First-principles data

Task: estimate the r2SCAN result for an O atom (neighbours Zn at 1.97 Å (which has 5 O), In at 2.17 Å (4 O), In at 2.17 Å (5 O), In at 2.21 Å (5 O); 3.07 Å from the defect) at an O vacancy (charge +1; the missing O was bonded to 2 In, 1 Ga and 1 Zn; nearest metals In at 2.1 Å, In at 2.2 Å, Ga at 2.4 Å, Zn at 2.5 Å and In at 3.2 Å) in amorphous InGaZnO4 (remark: not checked against measurements; a learned potential made the glass; this form is never the stable one in HSE06).
Answer: ¹⁷O a_iso -78.0 MHz, ¹⁷O hyperfine principal value (smallest in magnitude) -64.0 MHz, principal ¹⁷O hyperfine coupling constant of intermediate magnitude -64.0 MHz and principal ¹⁷O HFCC (largest in magnitude) -105 MHz